formula	symmetry	case	method	density of states within about 0.4 eV of the Fermi level [states/eV per atom]
Hf2SnSe4Te2	P3m1	In substituting for Hf (next to 3 Se and 3 Te), 1 in 8	r2SCAN+D3(BJ)	0.182